Computed values

Formula	Case	Method	Remark	Spin-up minus spin-down s-electron count in the atomic PAW sphere [electrons]	α minus β p-electron population in the atom's PAW sphere [electrons]
amorphous InGaZnO4 of low density (5.24 g/cm³)	O atom (neighbours Zn at 1.93 Å (which has 4 O), Ga at 1.94 Å (3 O), In at 2.23 Å (5 O), In at 2.27 Å (6 O); 3.09 Å from the defect) at an O vacancy holding one H (charge 0; as H on metal; the missing O was bonded to 2 Ga and 1 Zn; nearest metals Ga at 1.8 Å, Ga at 2.0 Å, Zn at 2.3 Å, In at 3.4 Å and In at 3.9 Å)	r²SCAN	a learned potential made the glass; it may ionize in a larger cell; this form is never the stable one in HSE06	0.005	0.030